DFT results

- TiAlMoNi (Cmm2): MACE-MPA-0 (machine-learned potential) (remark: doubtful: the cell and its end members may not have kept one structure) mixing enthalpy with respect to P4/mmm Ti2MoNi and P4/mmm Al2MoNi -9.504 meV per atom
- TiAl5Mo3Ni3 (Cmm2): MACE-MPA-0 (machine-learned potential) (remark: doubtful: the cell and its end members may not have kept one structure) mixing enthalpy with respect to P4/mmm Ti2MoNi and P4/mmm Al2MoNi -15.64 meV per atom